InSr [R-3m], initially CuPt-type / PET-OMAD-S (machine-learned potential) / elastic constant C11: 34.04 GPa / elastic constant C12: 14.72 GPa / elastic constant C13: 17.68 GPa / elastic constant C33: 63.24 GPa / elastic constant C44: 19.51 GPa / energy relative to the R-3m structure: 141.8 meV/atom